We ran r2SCAN on O at the N position (O_N) in trigonal Zr₂TiMo₃N₆ (P312, #149) (1/18 substitution) (remark: doubtful: the cells may differ in a second way, such as a distortion that only some of them made, so their differences needn't come from the stated change) and found that its substitution energy E_sub is -2.03 eV.
We ran r²SCAN+rVV10 on Ba3Ti2MnO9 (P-3m1) and found that its calculated widest band gap in the vicinity of the Fermi level is 1.880 eV and its calculated occupied-unoccupied gap is 1.880 eV.
We ran vdW-DF3-opt2 on a neutral vacancy on the Pb sublattice (V_Pb) (site 3 of 3) in triclinic Pb₅Sn₂S₇ (P1̄, #2) (vs. pure elements, 28 atoms/cell) (remark: doubtful: it includes the strain energy of another functional's geometry) and found that its defect formation enthalpy ΔHf is 1.77 eV.
We ran r²SCAN+rVV10 on orthorhombic CrSeI (Pmmn, #59) and found that its mean atomic volume is 27.4 Å³ per atom.
We ran MACE-MPA-0 (machine-learned potential) on Ti6AsPO (Cm) and found that its polycrystalline transverse sound velocity is 3.724 km s⁻¹ and its Debye temperature (elastic) is 512.6 K.
We ran optPBE-vdW on the (0001) surface of Sc2Te3 (R-3c) (6.6 Å film) (remark: doubtful: it includes the strain energy of another functional's geometry) and found that its surface formation energy is 0.78 J m-2.
We ran r²SCAN+SOC on Zn at the Au position (Zn_Au) (site 4 of 5) in tetragonal MgAu₁₄Cu (P4/mmm, #123) (1/28 substitution) (remark: doubtful: it includes the strain energy of another functional's geometry) and found that its substitution energy E_sub is -0.28 eV.
We ran r²SCAN+SOC on a (101̄1)-oriented surface of trigonal SrAg₂Te₂ (P3̄m1, #164) (t_film = 7.1 Å) (remark: doubtful: it includes the strain energy of another functional's geometry) and found that its surface formation energy is 0.21 J m-2.
We ran r²SCAN+rVV10 on neutral interstitial N (Nᵢ) in hexagonal Sc₄InC₂S (P6̄m2, #187) (32-atom supercell) and found that its DOS within ~0.4 eV of EF is 0.278 states/eV per atom.
We ran WC on a two-dimensional structure of Li₂TeI₆ and found that its electron affinity (EA) is 4.31 eV.
We ran vdW-DF2 on a (001)-oriented surface of orthorhombic Cu₃ZnAl₂ (Imma, #74) (t_film = 12.5 Å) and found that its calculated band-gap energy is 0.00 eV.
When a (100)-oriented surface of monoclinic hafnium oxide (t_film = 10.0 Å) is calculated with LDA, the electron affinity (EA) is 3.99 eV. Measurements on HfO2 (phase not stated) find an electron affinity of 2.5 eV.
We ran v2-sregTM on a (100)-oriented surface of monoclinic Ca₅LaN₄ (C2/m, #12) (t_film = 22.7 Å) and found that its DOS within ~0.2 eV of EF is 0.328 states/eV per atom.
When a neutral vacancy on the Si sublattice (V_Si) (site 3 of 5) in trigonal MoSi₅C₆ (P3m1, #156) (48-atom supercell) is calculated with r2SCAN, the mean radial displacement of the defect's first coordination shell (positive outward) is 0.282 Å and the max. displacement of host atoms is 0.339 Å.
We ran r2SCAN on a neutral vacancy on the Ni sublattice (V_Ni) in trigonal IrRhNiAl₃ (P3m1, #156) (vs. pure elements, 36 atoms/cell) and found that its defect formation enthalpy ΔHf is 0.63 eV.
We ran r2SCAN on Bi at the Te position (Bi_Te) (6-fold site) in orthorhombic potassium tritelluride (Pnma, #62) (1/24 substitution) and found that its total magnetic moment per cell is 1 μB and its maximum spin magnetic moment on a single atom is 0.328 μB.